| formula | space group | case | theory | result |
|---|---|---|---|---|
| Au2 Sb2 Sn1 | #166 | (0001) biaxial strain, ε = -3% | r²SCAN | density of states within about 0.2 eV of the Fermi energy 0.453 states/eV per atom; total energy per atom referenced to zero strain 7.681 meV/atom; direction-averaged in-plane stress σip (positive for tension) -1.459 GPa |
| ordered In0.5Ga0.5P0.25Sb0.75 | #156 | P = 6 GPa | LDA | volume per atom 26.3 Å3/atom |
| Cr2 N5 Nb2 Ta1 | #44 | P = 10 GPa | HISS | theoretical band-gap energy 0.00 eV |
| calcite-type AlBO3 | - | - | HSE06+BSE | ground-state direct-exciton binding energy 1.382 eV; reflectivity at 589 nm 7.795 %; real part of the complex refractive index at 589 nm 1.775 |
| Cu2 Ge1 Te4 Zn1 | #82 | - | HSE06 | theoretical band-gap energy 0.56 eV |
| Ba1 Ga2 Pb1 Zn1 | #44 | - | LDA | density of states within about 0.2 eV of the Fermi energy 0.305 states/eV per atom |
| Cu4 Ge3 Sr1 | #123 | keeping the SrAg4Ge3 lattice | HSE06 | density of states within about 0.2 eV of the Fermi energy 0.355 states/eV per atom |
| Ti3NbMn4 | Pmmm | +6.75% shear strain between [010] and [100] | r²SCAN | mean nearest-neighbour distance 2.506 Å; shortest center-to-vertex distance in the Mn coordination polyhedron 2.506 Å; maximum first-shell bond length around manganese 2.671 Å |